{"compound": "Al4HgAs4S", "space_group": "R3m", "method": "PET-OMAD-S (machine-learned potential)", "compression modulus [GPa]": 66}
{"compound": "Cu3Pt5", "space_group": "Cmmm", "method": "r2SCAN meta-GGA", "compression modulus [GPa]": 229}